Computed values

Within r2SCAN+SOC, a Hg atom occupying an Au lattice site (Hg<sub>Au</sub>) (next to 4 In and 4 Sb) in gold indium bismuth antimonide Au<sub>3</sub>In<sub>3</sub>BiSb<sub>2</sub> (P3m1, no. 156) (1/12 substitution) is found to have a mean density of states in a window of roughly ±0.4 eV centred on E<sub>F</sub> of 0.388 states/eV per atom.
Within r²SCAN, the (100) surface of SrAg4 (I4/mmm) (6.4 Å film) is found to have a specific surface energy of 0.78 J/m^2.